DFT results

Formula & Symmetry & Functional & Harmonic mean of the directional hole effective masses [m_0] \\
\hline
ordered CdS$_{0.5}$Se$_{0.5}$ & Cm & PBEsol & 0.266 \\